DFT results

Crystal, Space group, System, Functional, Remark, E_form [eV]
PdAu3Cu3Sn5, Cm, "neutral Au-on-Sn antisite (Au_Sn) (site 2 of 5), vs. pure elements, 36 atoms/cell", r2SCAN+SOC, doubtful: it includes the strain energy of another functional's geometry, 0.67
La5Pb3S, P63/mcm, "neutral S vacancy (V_S), vs. pure elements, 36 atoms/cell", r²SCAN, -, 4.95
Y8NSe3S3, R-3m, "neutral Se vacancy (V_Se), vs. pure elements, 30 atoms/cell", HSE, doubtful: it includes the strain energy of another functional's geometry, 4.19
NbTi3O8, Pmm2, "neutral Ti vacancy (V_Ti) (site 2 of 3), vs. pure elements, 24 atoms/cell", GGA-PBEsol, "doubtful: a missing or small moment may come from starting with too little spin, or none", 11.11
InGaAs2, P-4m2, "neutral Ga-on-In antisite (Ga_In), vs. pure elements, 32 atoms/cell", r²SCAN, -, -0.12
Hg2ZnO3, Cmc21, "neutral O vacancy (2-fold site), 36-atom cell, from the pure elements", HSE, doubtful: it includes the strain energy of another functional's geometry, 1.31
Cs2Te3, Immm, "neutral Cs vacancy (V_Cs), supercell of 35 atoms, under cesium-rich conditions", LDA, doubtful: it includes the strain energy of another functional's geometry, 2.79
In2BiTe, R-3m, "neutral In vacancy (V_In), vs. pure elements, 28 atoms/cell", PET-OMAD-S (machine-learned potential), -, 0.43
Sn2GeSi11, Cm, "neutral Si vacancy (V_Si) (site 11 of 11), vs. pure elements, 42 atoms/cell", optPBE-vdW, doubtful: it includes the strain energy of another functional's geometry, 2.67
Mg2La3Ga9, C2/m, "neutral Mg self-interstitial (Mg_i), vs. pure elements, 28 atoms/cell", GGA-PBEsol, -, 0.70
Ge3Si, Pmc21, "neutral Si-on-Ge antisite (Si_Ge) (site 3 of 3), supercell of 32 atoms, under germanium-rich conditions", LDA, doubtful: it includes the strain energy of another functional's geometry, -0.07
Ba3Mg2Al7, C2/m, "neutral Mg vacancy (V_Mg), vs. pure elements, 36 atoms/cell", SG4, doubtful: it includes the strain energy of another functional's geometry, 1.18
Mg3Pd12Al, P4/mmm, "neutral Pd vacancy (V_Pd) (site 5 of 5), vs. pure elements, 32 atoms/cell", r2SCAN+rVV10, -, 1.24
La4PdAg3, Pmm2, "neutral Ag-on-La antisite (Ag_La) (next to 3 Ag and 4 Pd), vs. pure elements, 32 atoms/cell", GGA-PBEsol, -, 1.06
Y4InSnC2, P-6m2, "neutral In self-interstitial (In_i), vs. pure elements, 32 atoms/cell", HSE, doubtful: it includes the strain energy of another functional's geometry, -0.39
In2Al6AsSb7, P3m1, "neutral Sb vacancy (V_Sb) (site 5 of 7), vs. pure elements, 48 atoms/cell", rMS-RPBEl, doubtful: it includes the strain energy of another functional's geometry, 3.55
La6RhZn2, P-62m, "neutral Rh self-interstitial (Rh_i), vs. pure elements, 27 atoms/cell", TM, doubtful: it includes the strain energy of another functional's geometry, -1.21
Ba3RuN3, P63/m, "neutral N self-interstitial (N_i), vs. pure elements, 28 atoms/cell", r²SCAN, -, -0.40
CoAlSi, F-43m, "neutral Co-on-Al antisite (Co_Al), vs. pure elements, 24 atoms/cell", SevenNet-l3i5 (machine-learned potential), -, 1.25
NaBa4B3N6, Im-3m, "neutral Ba interstitial, 28-atom cell, from the pure elements", r²SCAN, -, 5.51
GaAl2N2P, P3m1, "neutral P self-interstitial (P_i), vs. pure elements, 24 atoms/cell", r2SCAN+SOC, -, 4.12
HfZrO4, I41md, "neutral Cu interstitial (Cu_i), vs. pure elements, 24 atoms/cell", MACE-MPA-0 (machine-learned potential), -, 4.72
Hf2VS3Se3, P1, "neutral S-on-Hf antisite (S_Hf) (next to 4 S and 2 Se), vs. pure elements, 36 atoms/cell", rVV10, -, 5.14
Ga5AlAs3Sb3, P3m1, "neutral Al-on-Sb antisite (Al_Sb) (next to 1 Al and 3 Ga), vs. pure elements, 48 atoms/cell", LDA, doubtful: it includes the strain energy of another functional's geometry, 1.31
Ga7P2As4Sb, Cm, "neutral P-on-Ga antisite (site 7 of 7), 42-atom cell, from the pure elements", r²SCAN, -, 2.82
La4Ni3Sb8, Fmm2, "neutral Ni vacancy (V_Ni) (site 1 of 2), vs. pure elements, 30 atoms/cell", r²SCAN, -, 0.31
Sc4In3AlN8, Pm, "neutral N vacancy (V_N) (next to 2 Al, 3 In and 1 Sc), vs. pure elements, 32 atoms/cell", MACE-MPA-0 (machine-learned potential), -, 1.59
RuIrCu2Al8, P422, "neutral Ir vacancy, 48-atom cell, from the pure elements", GGA-PBEsol, -, 2.43
NbW4MoC6, P-6m2, "neutral Mo-on-W antisite (Mo_W) (site 2 of 2), vs. pure elements, 48 atoms/cell", PET-MAD-S 1.6 (machine-learned potential), -, 0.14
Mo2P3As, Cm, "neutral As-on-P antisite (As_P) (next to 1 As and 4 Mo), vs. pure elements, 36 atoms/cell", r²SCAN, -, 0.76
Ba3As2P, P-62m, "neutral Ba vacancy (site 1 of 2), 36-atom cell, from the pure elements", r2SCAN+D3(BJ), -, 4.33
PtPd5, C2/m, "neutral H interstitial (H_i), supercell of 36 atoms, under platinum-rich conditions", GGA-PBEsol, -, -0.15